Simulation summary

PBEsol run on Na3AlSiSe (Ima2) finished: volume per atom = 24.5 Å^3/atom
PBEsol run on Sr2AlNbO6 (P4/mmm) finished: cell length a = 3.921 Å, lattice parameter c = 7.776 Å, mass density = 5.433 g/cm3, average nearest-neighbor distance ⟨dNN⟩ = 2.078 Å
PBE+U+D4 run on Cs2AuCuO2 (C2/m) (remark: doubtful) finished: conduction-band effective mass = 1.11 m₀
PET-MAD-S 1.6 (machine-learned potential) run on niobium molybdenum nitride NbMoN2 (P3m1, trigonal) finished: bulk modulus K = 225 GPa
WC run on LuTaO4 (Cmmm) finished: lowest zone-centre optic mode frequency (negative when imaginary) = -75.61 cm^-1
PBEsol run on lead hafnium titanium oxide Pb2HfTiO6 (Pmm2, orthorhombic), +2% uniaxial strain along [010], other dimensions held finished: E_strained − E_unstrained = 3.907 meV/atom, axial stress under uniaxial loading (tensile positive) = 4.985 GPa
HSE06@PBE run on tungsten disulphide (WS2), ultrathin sheet finished: E_vac − E_CBM = 3.56 eV
rigid-ion Morse (force field) run on barium strontium zirconium oxide BaSrZr2O6 (P4/mmm, tetragonal) finished: volume per atom = 14.6 Å^3/atom